DFT results

compound  space group  method  remark  E<sub>form</sub> [eV per atom]
NbWSe<sub>2</sub>Te<sub>2</sub>  P3m1, trigonal  LDA  doubtful: it includes the strain energy of another functional's geometry  -0.48